First-principles data

| formula | space group | case | method | remark | result |
|---|---|---|---|---|---|
| Nb | #229 | interstitial He atom at a coherent twin interface on the (112) plane, after a lateral shift from the ideal structure | RPBE on r2SCAN geometries | not checked against measurements; may not be converged with the cell's size | segregation energy (on the site near the fault that is lowest in r2SCAN, but not in this method, negative if bound) 0.064 eV |
| Pt | Fm-3m | interstitial O at the coherent twin boundary on (111) | RPBE on r2SCAN geometries | not checked against measurements | segregation energy (on the lowest site in the fault, negative if bound) -0.209 eV |
| Ge | Fd-3m | O on Ge's site at the intrinsic stacking fault on (111), charge 0 | HSE06 on r2SCAN geometries (VASP) | not checked against measurements | segregation energy (on the site nearest the fault plane, negative if bound) -0.121 eV |
| single H-for-Co substitution 3.0 Å under the mixed Co–Si termination of CoSi(100) | - | H relaxed to one side of the vacancy, including the energy of vacancy formation | BEEF-vdW on rescaled rev-vdW-DF2 geometries | the same calculation in rev-vdW-DF2 missed its lab check on pure metals | segregation energy (from the like site 4.3 Å deep, negative if this site is favored) -0.10 eV |
| Ag | #225 | He interstitial at the (111) intrinsic stacking fault | r2SCAN (VASP) | not checked against measurements | segregation energy (on the lowest site in the fault, negative if bound) -0.044 eV |
| Hf1 N1 | #225 | Nb_Hf at the (111) CTB with a cation twin plane | RPBE on r2SCAN geometries | not checked against measurements; the reference site may not be converged | segregation energy (on the site nearest the fault plane, negative if bound) 0.078 eV |
| Ni-terminated δ-Ni$_{2}$Si(100) with Rh substituted for one Ni atom 0.7 Å below the surface | - | unit cell with b < a < c | rev-vdW-DF2 | this method missed its lab check on pure metals | segregation energy (from the like site 3.8 Å deep, negative if this site is favored) 0.04 eV |
| substitutional As on the Ta site 0.6 Å below the N-terminated ε-TaN(10$\bar{1}$1) surface | - | arsenic relaxes away from the ideal site | r2SCAN+rVV10 on rescaled rev-vdW-DF2 geometries | the same calculation in rev-vdW-DF2 missed its lab check on pure metals; metastable, as the impurity lies lower away from the site; reference state: metastable, as a structure with a displaced host atom lies lower | segregation energy (from the like site 3.7 Å deep, negative if this site is favored) -4.62 eV |
| C1 Si1 | #216 | Pb substituting for Si at the (110) antiphase boundary, after a lateral shift from the ideal structure, charge state 0 | PBEsol on r2SCAN geometries | not checked against measurements; the reference site may not be converged | segregation energy (on the site near the fault that is lowest in r2SCAN, but not in this method, negative if bound) -0.312 eV |
| single Si_N substitution 2.1 Å below the (100) surface of TiN | - | - | BEEF-vdW on rescaled rev-vdW-DF2 geometries | the same calculation in rev-vdW-DF2 missed its lab check on pure metals; reference state: run without spin, though it may be magnetic | segregation energy (from the like site 4.3 Å deep, negative if this site is favored) -0.26 eV |
| Co-doped Ru(10$\bar{1}$0) (one substitutional dopant, site 0.7 Å below the surface) | - | - | RPBE on rescaled rev-vdW-DF2 geometries | the same calculation in rev-vdW-DF2 missed its lab check on pure metals; its moment differs between functionals, so its structure may too; reference state: its moment differs between functionals, so its structure may too; reference state: a lower magnetic state may have been missed | segregation energy (from the like site 4.6 Å deep, negative if this site is favored) -0.21 eV |